Q: What does PW91 give for CsCl-type GdAg (space group Pm-3m)?
A: The density of electronic states g(E) within roughly 0.2 eV on either side of the Fermi level is 1.234 states/eV per atom, the Fermi-surface average of vF is 3.201 10⁵ m/s, the spin polarisation near the Fermi level is -29.02 % and the maximum local spin moment is 6.894 μB.

Q: What does DFT-PBE give for LaYAl2O6 (space group I-42m, no. 121) (+2% equibiaxial strain in (100))?
A: The calculated band gap is 3.50 eV.